Q: What does DFT-r2SCAN give for Ba2O5Sc2 (Ima2)?
A: The crystallographic density D_x is 5.03 g/cc, the energy above the convex hull of competing phases is 33 meV atom⁻¹ and the cohesive energy is 6.32 eV/atom.

Task: estimate the DFT-r2SCAN result for CuN2NiSr2 (P2_1/m).
Answer: largest site-resolved magnetic moment 0.49 Bohr magnetons, μ_0M 0.00 T and E(lowest non-FM order) − E(FM) -16 meV per magnetic atom

Q: What does DFT-r2SCAN give for Hf3NaP4 (R-3m)?
A: The average volume per atom is 19.5 Å3/atom.

Task: estimate the DFT-HSE06 result for CsInO6Zr2 (P-31m).
Answer: calculated E_g (direct) 5.57 eV

Q: What does r2SCAN+rVV10 give for B2CaRh2 (100) (Fddd)?
A: The electron work function is 3.94 eV.

Task: estimate the r2SCAN+U+rVV10 result for CrFO (Pmmn).
Answer: total magnetic moment per atom 0.00 μB per atom

Q: What does our DFT code (r2SCAN) give for GaSb, doped with 10^20.53 cm⁻³ Be, grown at 700 °C with anion share 0.5 (remark: in holes, at the solubility limit)?
A: The log10 of the doping limit in cm⁻³ is 20.39.

Task: estimate the VASP (RPBE) result for the (111) surface of rhodium at 100 Pa and 250 °C (remark: counted from water less hydrogen).
Answer: energy of oxygen in the adsorbed state 0.75 eV